Formula; Symmetry; System; Functional; Remark; Result
cotunnite HfO₂; -; C_O center, Wyckoff position 4c at (0.48, 0.25, 0.84), growth conditions giving the defect its lowest formation energy; r²SCAN with HSE06 band edges; -; formation energy in the +2 charge state with the Fermi level at the valence band maximum -1.53 eV
Ba2OTe; P4/nmm; F on O's site, in the growth that favours it most; r²SCAN+rVV10 with HSE06 band edges; further charges may be stable; "formation energy in the +1 charge state with the Fermi level at the valence band maximum -2.65 eV; formation energy in the 0 charge state with the Fermi level at the valence band maximum -0.07 eV"